DyMn2Ge2 in I4/mmm was studied in DFT (r2SCAN), where its mean Bader charge (Dy) equals 1.61 e, its mean Bader charge (Mn) equals 0.40 e and its mean Bader charge (Ge) equals -1.20 e.

Within DFT (r2SCAN), Pr2Tl in Pmmn is found to have a mean Bader charge (Pr) of 0.94 e and a mean Bader charge (Tl) of -1.87 e.

Cu3TiSe4 in P-43m was studied in DFT (r2SCAN), where its mean Bader charge (Cu) equals 0.39 e, its mean Bader charge (Ti) equals 1.58 e and its mean Bader charge (Se) equals -0.69 e.

Y2FePt3Ge4 in P-4m2 was studied in DFT (r2SCAN), where its mean Bader charge (Y) equals 1.81 e, its mean Bader charge (Fe) equals 0.32 e, its mean Bader charge (Pt) equals -1.39 e and its mean Bader charge (Ge) equals 0.05 e.

Within DFT (r2SCAN), Sc4Pd7Si2 in Pbam is found to have a mean Bader charge (Sc) of 1.63 e, a mean Bader charge (Pd) of -0.98 e and a mean Bader charge (Si) of 0.17 e.

(NH4)2SiF6 in P63mc was studied in r2SCAN+rVV10, where its mean Bader charge (N) equals -1.13 e, its mean Bader charge (H) equals 0.51 e, its mean Bader charge (Si) equals 3.41 e and its mean Bader charge (F) equals -0.87 e.

Within DFT (r2SCAN), Y4V2Zn3C3 in C2/c is found to have a mean Bader charge (Y) of 1.64 e, a mean Bader charge (V) of 1.20 e, a mean Bader charge (Zn) of -0.99 e and a mean Bader charge (C) of -1.99 e.

Mg8RuGa2 in C2/m was studied in DFT (r2SCAN), where its mean Bader charge (Mg) equals 1.42 e, its mean Bader charge (Ru) equals -5.43 e and its mean Bader charge (Ga) equals -2.97 e.